Simulation summary

CH3N(CH3)CH2CHNCH3 adsorbed on Al-terminated Ni2Al3(10-11) was studied in detailed balance with unit sticking on optB88-vdW//rev-vdW-DF2 (remark: the same calculation in rev-vdW-DF2 missed its lab check on binding energies), where its log10 of the desorption rate constant in s⁻¹ (200 °C) equals -13.1, its log10 of the desorption rate constant in s⁻¹ (300 °C) equals -7.4 and its log10 of the desorption rate constant in s⁻¹ (400 °C) equals -3.4.